First-principles data

GGA-PBEsol run on SiO2(101) (α-cristobalite, 4.9 single silanols/nm²), band of the Si-O stretch of OH bonded to Si (mixed with the bend of OH bonded to Si; motion of the slab's own bonds; 8 modes per cell) at the reacting site after the step O-MoOCl3* + H2O → O-MoOCl2(OH)* + HCl (earlier: MoOCl4 binds at O-H and loses Cl as HCl), cell area 1.6 nm² (remark: the product may have lower forms) finished: average bond length for the stretching mode = 1.641 Å